crystal, space group, case, theory, remark, specific surface energy [J/m²]
Zn₄Te₃S, #26, (0 1 0) face, DFT (r2SCAN), -, 0.30
LiCa₃Ni₈O₁₆, #1, (1 0 1̄) face, DFT (r2SCAN), -, 1.44
Cs₄Si₄Te₃Se₇, #9, (1 0 0) face, r²SCAN+rVV10, -, 0.17
ScCuGa₄, #139, (1 1 8) face, DFT-PBEsol, -, 1.06
Cd₂SbAs, #19, (0 0 1) face, r²SCAN+rVV10, -, 0.52
Y5SiS4, I4/m, (110) surface, DFT (r2SCAN), -, 0.95
Cs4Te3SeS2, P1, (100) surface, r²SCAN+rVV10, -, 0.25
OsIrGeP3, Pm, (010) surface, DFT (r2SCAN), -, 1.66
Ca₆CBi₂, #164, (202̄3) face, DFT (r2SCAN), -, 0.57
TiWO₄, #12, (1 1 0) face, r²SCAN+rVV10, perhaps lowered by a distortion, 1.43
Hf₃SnO₈, #3, (0 1 0) face, DFT (r2SCAN), -, 1.48
PtSeS, #156, (101̄3) face, r²SCAN+rVV10, may be polar, 0.77
RbAgCdTe₂, #66, (0 1 0) face, r²SCAN+rVV10, -, 0.30
Ca₇LaPt₂, #12, (0 0 1) face, DFT (r2SCAN), -, 0.37
Cs₄Zn₂PbSn, #59, (1 0 0) face, DFT (r2SCAN), -, 0.15
CuGaSi₂As₄, #82, (1 0 0) face, r²SCAN+rVV10, -, 1.03
BeCdAs₄, #22, (1 1 0) face, r²SCAN+rVV10, -, 0.76
Ca₃Bi₂O₈, #88, (2 1 1) face, DFT (r2SCAN), -, 0.87
Si2Te3, P6122, (11-20) surface, DFT (r2SCAN), -, 0.04
KAg₂SbS₄, #121, (1 0 1) face, DFT (r2SCAN), perhaps lowered by a distortion, 0.22
Mg₂InB₂, #166, (0001) face, r²SCAN+rVV10, -, 0.88
YZnSn, #194, (101̄3) face, DFT-PBEsol, -, 1.22
Zr₂CoNiGeSb, #160, "(011̄5) face, spin-paired calculation", DFT (r2SCAN), may be polar, 2.01
La₄GeI₅, #12, (0 0 1) face, r²SCAN+rVV10, -, 0.27
pyrochlore lanthanum stannate, -, (3 3 1) face, DFT (r2SCAN), may be polar, 1.42
D022 TaNi₃, -, "(1 1 1) face, spin-paired calculation", DFT (r2SCAN), -, 2.84
Y2Ge2O7, P43212, (001) surface, r²SCAN+rVV10, -, 1.36
HfCu₄Si₂, #136, (1 1 0) face, DFT (r2SCAN), -, 1.83
Ta5GaSn2, I4/mcm, (321) surface, DFT (r2SCAN), -, 1.98
InNbBr6, P312, (0001) surface, r²SCAN+rVV10, -, 0.10
Sc₃MnCo₄Ru₄Al₄, #215, (1 1 0) face, DFT (r2SCAN), -, 2.06
In8AsO8, Fm-3m, (110) surface, DFT-PBEsol, -, 0.46